Computed values

1. Be2CaGe2(100) slab (space group P4/nmm), 12.1 Å film: r²SCAN+D3(BJ) work function 3.93 eV
2. α-CoNaO2(11-20) slab, 7.2 Å film: PBE+U electron affinity 2.73 eV
3. rock-salt MgS(110) slab (space group Fm-3m), 7.3 Å film: PET-OMAD-S (machine-learned potential) surface energy 0.93 J/m²
4. chalcopyrite AgGaS2 (space group I-42d), (110) surface, 18.0 Å film: PBE0@PBE calculated smallest direct gap 3.295 eV [observed: bulk AgGaS2 (chalcopyrite, I-42d): band gap 2.69 eV (300 K, direct)]
5. Bi4Pt4ScY3 (space group P-43m): PET-OMat-S (machine-learned potential) bulk modulus 90 GPa
6. TiTaRu2 (space group P4/mmm), (110) surface, 4.3 Å film: DFT (PBE) work function 4.45 eV
7. Cr3Ga (space group Pm-3n): TPSS density of states within about 0.4 eV of the Fermi level 0.662 states/eV per atom
8. ZrTiPt2Si2 (space group Pmn21), (100) surface, 7.7 Å film: DFT-LDA (remark: doubtful: it includes the strain energy of another functional's geometry) surface energy 2.74 J/m²
9. WMoNbS6 (space group P1): vdW-DF (remark: doubtful: it includes the strain energy of another functional's geometry) energy of mixing from NbW2S6 and NbMo2S6 in the Cm structure -1.912 meV/atom
10. CdMgSTe (space group P3m1): DFT (PBEsol) formation energy -0.72 eV per atom
11. Co2CsAs2 (space group I4/mmm), Ni substitutional on Co (Ni_Co), 1 in 10: r2SCAN meta-GGA substitution energy 0.05 eV
12. 1T-CrTe2: rVV10 density of states within about 0.2 eV of the Fermi level 0.529 states/eV per atom, mean Fermi velocity 5.026 10⁵ m/s, spin polarisation near the Fermi level 45.37 %, largest spin moment on one atom 2.670 μB
13. WTa3S8, 2D slab: DFT (PBE) mean distance to the nearest neighbour 2.453 Å, height between the outermost atoms 3.168 Å, lattice constant a 6.618 Å, mean distance from Ta to its 6 nearest neighbours 2.475 Å, mean distance from W to its 6 nearest neighbours 2.442 Å
14. A15 IrMo3, Co substitutional on Ir (Co_Ir), 1 in 8: DFT (PBEsol) (remark: doubtful) largest spin moment on one atom 1.037 μB
15. NbSe2, 2D slab: DFT (PBEsol) (remark: doubtful) density of states within about 0.4 eV of the Fermi level 0.708 states/eV per atom
16. Ta2O5 (space group Pmmn), (010) surface, 13.1 Å film: DFT (PBE) ionization potential 5.60 eV
17. Al2Ga3InSb6 (space group P3m1), neutral vacancy on the Sb sublattice (V_Sb) (site 5 of 6), 36-atom cell, from the pure elements: r2SCAN meta-GGA (remark: doubtful) formation energy 3.79 eV
18. ordered Zr0.5Ti0.5N (space group P4/mmm), neutral interstitial O (O_i), 32-atom cell, from the pure elements: DFT-LDA (remark: doubtful: it includes the strain energy of another functional's geometry) formation energy -1.35 eV
19. ordered PtS0.4Se1.6 (space group P1), Bi substitutional on Pt (Bi_Pt) (site 1 of 5), 1 in 10: GFN1-xTB (tight binding) density of states within about 0.4 eV of the Fermi level 0.335 states/eV per atom
20. ordered Cd0.5Zn0.5S(11-20) slab (space group P3m1), 7.9 Å film: HSE03 ionization potential 6.67 eV
21. BAl2P2As(100) slab (space group Imm2), 5.5 Å film: CHGNet 0.3.0 (machine-learned potential) surface energy 0.43 J/m²
22. GaInTe5 (space group I-4): PET-OMat-S (machine-learned potential) shear modulus (Hill average) 10.57 GPa, Young's modulus (Hill average) 24.19 GPa, highest zone-centre vibration of the computed cell 199.4 cm⁻¹, energy of mixing from Ga2Te5 and In2Te5 in the I4/m structure 5.993 meV/atom, Poisson's ratio (Hill average) 0.145, longitudinal speed of sound in a polycrystal 2.158 km/s
23. Tc2ThSi2 (space group I4/mmm), neutral Si-on-Tc antisite (Si_Tc), under +1.6% of biaxial strain in the (001) plane (on the ordered crystal's own axes), 25-atom cell: DFT (PBEsol) density of states within about 0.4 eV of the Fermi level 0.763 states/eV per atom
24. Mo3RbTe3(0001) slab (space group P63/m), 11.4 Å film: DFT (PBEsol) surface energy 0.80 J/m²